Formula  Space group  System  Theory  Remark  Result
wurtzite AlN  P6_3mc, #186  boron-lithium pair (B_Al–Li_Al), ground-state structure at each charge state q  DFT (r2SCAN)  not checked against measurements  ΔV_rel (q = -1, EF = EV) -6.1 Å^3; relaxation volume for q = -1, EF at the CBM -12.8 Å^3; biaxial strain coefficient of the formation energy ((001) plane, tensile strain positive) in charge state -1, Fermi energy at the valence-band maximum 0 meV/%; minimum ∂E_form/∂ε over orientations, uniaxial tension along [100] with lateral relaxation, charge state -1, Fermi level at Ev -21 meV/%; maximum strain derivative of the defect formation energy over orientations, uniaxial tension along [100], charge state -1, Fermi level at the VBM 16 meV/%
bare TiN(100)  -  MoCl5 adsorbed on a full inhibitor layer of butanal (bound by butanal → C4H7O* + ½ H2; 5.6 per nm²), 1.78 nm² cell  transition-state theory on r2SCAN+rVV10  not checked against measurements; each molecule is taken to wait as the bound ion; the adsorbed precursor is ionized, so this holds only at about one per cell; with estimated vibrations  activation energy of non-dissociative desorption at 400 °C (Arrhenius) 1.35 eV; log10 of the pre-exponential for desorption of the adsorbed molecule without reaction, in s⁻¹, at 400 °C 16.8; log10 k_des (k_des in s⁻¹) for desorption of the intact molecule at 250 °C 3.8; log10 k_des (k_des in s⁻¹) for desorption of the intact molecule at 400 °C 6.7; log10 k_des (k_des in s⁻¹) for desorption of the intact molecule at 550 °C 8.5
the aqueous cleavage of the Si-Si bond of Si(SiH3)(OH)2-SiH3 (a cluster model of silicon) by acid hydrolysis with H3O⁺  -  3 further explicit waters, etchant at 1 mol/L, direct path with no adduct  ωB97M-V/SMD//B3LYP-D4  this method missed its lab check; probably too high, as the hydronium must stay beside the bond  overall free-energy barrier ΔG‡ (25 °C, largest climb from the reactants or any earlier minimum) 136.0 kJ/mol; log10(k_Eyring/s⁻¹) per bond at 25 °C with 1 mol/L etchant -11.0; Eyring log(k2/M⁻¹ s⁻¹) per bond at 25 °C and infinite dilution -11.0
rutile (TiO2)  -  substitutional copper on the titanium site (Cu_Ti), charge -2, spin 1/2, about C2h symmetry, nucleus: O with 2 Ti at 1.85 Å and 1 Cu at 2.09 Å, 2.09 Å from the atom with the most spin, mean of 2 alike  hybrid DFT (HSE06)  -  isotropic hyperfine interaction with the oxygen-17 nucleus -8.74 MHz; ¹⁷O anisotropic hfi parameter (A∥ − a)/2 -2.26 MHz; oxygen-17 quadrupole coupling constant (QCC) -1.71 MHz; EFG asymmetry parameter η 0.46; Voronoi spin population of the atom 0.008 electrons; s-orbital spin population in the atom's PAW sphere 0.001 electrons
thermal ALD growth of NiSi2 on the Si-terminated NiSi2(111) surface from sequential pulses of the diazadiene complex Ni(iPr-dad)2 and then Si3H8  -  doses: 10 Pa for 2 s then 100 Pa for 10 s, with 5 s purges, iPr-dad: 1,4-diisopropyl-1,4-diazabutadiene  a mean-field microkinetic model on RPBE//rev-vdW-DF2 (worse than guessing on published processes)  this model missed its lab check; growth from the precursor alone may be false; the model has no sink for the precursor's carbon, so any that stays limits growth; no growth of NiSi2; that may be false, as this functional puts deposition too far uphill  net Ni GPC at 400 °C 0.00 atoms/nm²; net Si GPC at 400 °C 0.00 atoms/nm²
sodium–manganese neutral-atom pair in isolation  -  pair energy minus the sum of the isolated-atom energies, lowest state found  scalar-relativistic ωB97M-V  not checked against measurements  interaction energy ΔE_int at 0.15 Å 9541.0 eV; interaction energy ΔE_int at 0.2 Å 5431.3 eV; interaction energy ΔE_int at 0.25 Å 3406.8 eV; interaction energy ΔE_int at 0.3 Å 2306.9 eV; interaction energy ΔE_int at 0.35 Å 1598.0 eV; interaction energy ΔE_int at 0.4 Å 1102.4 eV
dissociation of SiH2OCH(CH2N(CH3)2)(CH3)* into dmap* and SiH2* on Ni/Si-terminated NiSi(111)  -  dmap: 1-dimethylamino-2-propoxide  optB88-vdW//rev-vdW-DF2  not checked against measurements  ΔrE for separately adsorbed species -0.52 eV
2×1-reconstructed Si(001), otherwise H-terminated  -  reaction BH2* + H* → BH* + H2(g) (elimination from an adsorbed fragment; the group's H leaves with the other site's H) at the two atoms of one dimer (Ge-BH2 and Ge-H), lateral cell area of 2.36 nm²  r2SCAN+rVV10  not checked against measurements; other bonds change too; the initial surface has a lower form; the surface rearranged as it relaxed  net reaction energy to the desorbed, separated products 1.30 eV; pre-desorption reaction energy (to adsorbed products) 1.28 eV